Calculated properties

Hg$_{3}$K$_{6}$O [C2/m]; MACE-MPA-0 (machine-learned potential); volume 40 Å³ per atom
In3SiCN3 [Pm]; r²SCAN+D4 (remark: doubtful: it includes the strain energy of another functional's geometry); energy of formation -0.2 eV per atom
ZnPtMg$_{4}$Ge$_{2}$ [P$\bar{6}$m2]; r²SCAN; density 5.686 g/cm³; mean distance to the nearest neighbour 2.687 Å; lattice constant a 4.427 Å; lattice constant c 8.655 Å; mean distance from the Zn site to its 11 nearest neighbours 2.844 Å
BaCaMgTe3 [Cmcm]; r²SCAN; lattice constant a 4.623 Å; lattice constant b 15.33 Å; lattice constant c 11.85 Å; density 4.625 g/cm³; mean distance to the nearest neighbour 2.973 Å
Cs2ZrBr5I [I4mm]; SevenNet-l3i5 (machine-learned potential); energy of formation -1.7 eV per atom
Zn$_{2}$SiO$_{4}$ (zinc silicate) [I$\bar{4}$2m]; GGA-PBEsol (remark: without LO-TO splitting); top optical phonon 892 cm⁻¹
GaMnV [I4mm]; LAK; volume 13 Å³ per atom
CuAl7 [C2/m]; HSE; theoretical band gap 0.0 eV
InSc$_{3}$BN$_{5}$ [Imm2]; r²SCAN+SOC; mean electron mass 1.56 electron masses
GaAl3SbAs3 [R3m], -1.2% uniaxial strain along [1-100]; r²SCAN; energy relative to the unstrained cell 1.219 meV/atom; uniaxial stress, positive in tension -1.334 GPa
ScLuS$_{2}$BrCl [Pmm2]; r²SCAN+D3(BJ); mean distance from Cl to its 2 nearest neighbours 2.518 Å
Ag$_{4}$NaCl$_{5}$ [I4/mmm], +1.5% uniaxial strain along [001]; r²SCAN; lowest optical phonon at the zone centre (negative if imaginary) 23.87 cm⁻¹